At the r2SCAN level, the (130) AlCu4Y surface in No. 65 shows a surface energy of 1.65 J/m².

According to r2SCAN, the (11-2) ZrSc5N4 surface in No. 12 has a surface energy of 1.35 J/m².

According to PBEsol, the (110) Ru2ScLu surface in No. 225 has a surface energy of 1.97 J/m².

According to r2SCAN, the (001) OsCo surface in No. 51 has a surface energy of 2.69 J/m².

At the r²SCAN+rVV10 level, the (210) GeAs4S8 surface in No. 216 shows a surface energy of 0.21 J/m².

According to r2SCAN, the (211) surface of Ba3Ta4O12 in Im-3m has a surface energy of 1.39 J/m².

According to r²SCAN+rVV10, the (010) Ni2Sc3Si3 surface in No. 63 (spin polarization neglected) has a surface energy of 1.51 J/m².

At the r²SCAN+U level, the (102) Cu2Y2O5 surface in No. 33 (remark: may be polar) shows a surface energy of 1.22 J/m².

At the r²SCAN+rVV10 level, the (112) D022 Al3Nb surface in No. 139 shows a surface energy of 2.02 J/m².

According to r2SCAN, the (210) surface of Y5Al3C4 in P4/mbm has a surface energy of 1.51 J/m².

At the r2SCAN level, the (110) surface of RbNbSBr4 in P4/n shows a surface energy of 0.05 J/m².

At the r2SCAN level, the (20-21) PdMnGe surface in No. 189 shows a surface energy of 1.14 J/m².